First-principles data

- F⁻ + Os channel in DEA to gaseous OsF: PBE0-D3(BJ)//ωB97X-D3(BJ) (remark: not checked against measurements; includes a large, rough spin-orbit shift) minimum energy thermochemically required for the reaction at 0 K 1.22 eV
- CH₃C(C)C(CH₃)CHO* + O* → CH₃C(C)C(CH₃)CO* + OH* on Ru(10-15): r2SCAN+rVV10//rev-vdW-DF2 (remark: not checked against measurements) reaction energy with each species adsorbed separately -0.08 eV
- cubic AlAs₄In₃ (P-43m), Fᵢ center, ordered alloy, chemical potentials referenced to the elemental phases: r2SCAN+rVV10 with HSE06 band edges (remark: a lower state may be missing; not checked against measurements) formation energy (E_F = E_g/2) -3.02 eV, defect charge state q (E_F at midgap) -1 e
- C at the Σ3 STGB (boundary plane (111), tilt axis [1-10]) in bcc Mo, interstitial, 2.91 solute atoms/nm²: r2SCAN + Landauer transport (remark: this method missed its lab check on pure metals' clean boundaries; may not be converged) increase in resistance-area product over the clean boundary 0.065 fΩ m², AR 0.852 fΩ m², electron reflection coefficient R (mean) 50.7 %, Landauer conductance divided by cross-sectional area 0.5958 ×10¹⁵ S/m²
- pseudomorphic Re on Ir(110): r2SCAN+rVV10 (remark: this method missed its lab check on wetting) energy cost per film atom of growing monolayer 1 from strain-free bulk metal (negative when wetting is favoured) 0.01 eV, layer 2 addition energy per atom, relative to the equilibrium bulk metal 0.16 eV, layer 3 addition energy per atom, relative to the equilibrium bulk metal -0.15 eV, energy per unit area to cover the bare substrate with one monolayer taken from the bulk metal 0.02 J m⁻², adsorption energy per atom of the first monolayer, free-atom reference (positive = exothermic) 7.95 eV, energy cost per atom of placing the first monolayer in the second layer, with the substrate's top layer above it -0.57 eV
- unsupported (-111) nanosheet comprising 3 cationic layers of m-Hf₀.₅Zr₀.₅O₂ (P21/c), alternating Hf and Zr planes, 4 O per surface per 44 Å² cell replaced by 2 F each: HSE06 on r2SCAN+rVV10 geometries (remark: not checked against measurements; the k-mesh can miss a band edge) ionization energy averaged over both surfaces 10.88 eV, electron affinity averaged over both surfaces 4.84 eV, calculated energy gap (counting any surface states) 6.0 eV
- low-density amorphous InGaZnO₄ (5.24 g/cm³), 24 Ga atoms, defect-free, melt-quenched sample 2: DFT (r2SCAN) (remark: not checked against measurements; a learned potential made the glass) mean Ga 1s core-level binding-energy shift in the initial-state approximation for the 20 sites bonded to 4 O, with respect to the mean of all Ga sites 0.03 eV, mean Ga 1s core-level binding-energy shift in the initial-state approximation for the 4 sites bonded to 5 O, with respect to the mean of all Ga sites -0.17 eV
- isolated Si⁰–Cs⁰ atom pair, lowest state found, E(AB) − E(A) − E(B): scalar-relativistic CCSD(T) (remark: not checked against measurements) interatomic potential energy U(r) at r = 0.7 Å 520.5 eV, interatomic potential energy U(r) at r = 0.8 Å 328.9 eV, interatomic potential energy U(r) at r = 0.9 Å 219.1 eV, interatomic potential energy U(r) at r = 1 Å 152.4 eV, interatomic potential energy U(r) at r = 1.1 Å 108.3 eV, interatomic potential energy U(r) at r = 1.2 Å 76.84 eV
- free-standing (010) slab of polar orthorhombic (Pca21) HfO₂ with 4 cation layers, c-axis polarization, 2 H₂O added to each side of the slab, in-plane cell area 26 Å²: r2SCAN+rVV10 (remark: not checked against measurements) in-plane surface stress τ in the direction of the 5.04 Å cell vector (positive in tension) -1.42 N/m, surface stress in the in-plane direction orthogonal to the 5.04 Å edge of the surface cell (positive values tensile) -1.76 N/m, magnitude of the surface shear stress along the 5.04 Å cell edge 0.00 N/m
- ZnEt2 adsorbed on bare GaAs(110), coverage 0.74 per nm², intact: ωB97M-V//r2SCAN+rVV10 (remark: the same calculation in r2SCAN+rVV10 missed its lab check; at best metastable, as a reacted form is lower in r2SCAN+rVV10) E_slab+ads − E_slab − E_ads,free -0.97 eV
- N/NiAl(100) (CsCl type, Al termination, 1 adatom/cell), 131 Å² surface supercell: r2SCAN + Boltzmann transport (remark: this method missed its lab check on pure metals) diffuse scattering fraction 1 - p (0 for specular scattering) 0.388, dρ/d(1/t) per surface in the thick-film limit 4.41 μΩ cm nm, defect cross-section for diffuse scattering 48.0 Å², ρt (defective) − ρt (clean), scaled to an areal defect density of 1 nm⁻² 5.46 μΩ cm nm
- gaseous RuOF2, name: difluorooxoruthenium: B2GP-PLYP-D3(BJ)//ωB97X-D3(BJ) (remark: not checked against measurements; spin-contaminated) VIE 11.14 eV, electron affinity (vertical) 1.88 eV, EA (adiabatic) 2.37 eV, vertical detachment energy (VDE) of the anion 2.63 eV